{"compound": "corundum-type V2O3", "space_group": "R-3c", "system": "+1.6% uniaxial strain along [0001]", "method": "r²SCAN", "mean transverse strain [%]": -0.562}
{"compound": "InY2", "space_group": "P63/mmc", "system": "+1.2% uniaxial strain along [1-100]", "method": "r²SCAN", "mean transverse strain [%]": -0.439}
{"compound": "Al2GaInP4", "space_group": "P-42m", "system": "+0.8% uniaxial strain along [001]", "method": "r²SCAN", "mean transverse strain [%]": -0.256}
{"compound": "SiC", "space_group": "P3m1", "system": "-1.5% uniaxial strain along [11-20]", "method": "HSE06", "mean transverse strain [%]": 0.215}
{"compound": "Ga2InN3", "space_group": "I-4m2", "system": "-1.5% uniaxial strain along [001]", "method": "r²SCAN", "mean transverse strain [%]": 0.569}
{"compound": "InZnPtBa", "space_group": "R3m", "system": "-0.75% uniaxial strain along [0001]", "method": "r²SCAN", "mean transverse strain [%]": 0.154}
{"compound": "Al2GaP2As", "space_group": "I-4m2", "system": "+4.5% uniaxial strain along [110]", "method": "r²SCAN", "mean transverse strain [%]": -1.322}
{"compound": "Ba5Ta4O15", "space_group": "P-3m1", "system": "+0.8% uniaxial strain along [1-100]", "method": "HSE06", "mean transverse strain [%]": -0.215}
{"compound": "LiO", "space_group": "P-62m", "system": "+3% uniaxial strain along [1-100]", "method": "r²SCAN", "mean transverse strain [%]": -0.420}
{"compound": "LiAuH2", "space_group": "R-3m", "system": "+3% uniaxial strain along [0001]", "method": "r²SCAN", "mean transverse strain [%]": -0.630}
{"compound": "δ-Ni2Al3", "system": "-2% uniaxial strain along [11-20]", "method": "r²SCAN", "mean transverse strain [%]": 0.477}
{"compound": "Sn2Au2LaBa", "space_group": "P-3m1", "system": "+1% uniaxial strain along [0001]", "method": "r²SCAN", "mean transverse strain [%]": -0.236}
{"compound": "CuLiAuPSe4", "space_group": "I-4", "system": "+1% uniaxial strain along [001]", "method": "HSE06", "mean transverse strain [%]": -0.356}
{"compound": "Al3VZr2", "space_group": "R-3m", "system": "+2.4% uniaxial strain along [0001]", "method": "r²SCAN", "mean transverse strain [%]": -0.472}
{"compound": "InZnTi4N2", "space_group": "P-6m2", "system": "-1% uniaxial strain along [1-100]", "method": "r²SCAN", "mean transverse strain [%]": 0.212}
{"compound": "Pt2BaAs", "space_group": "I-42d", "system": "-2% uniaxial strain along [110]", "method": "r²SCAN", "mean transverse strain [%]": 0.813}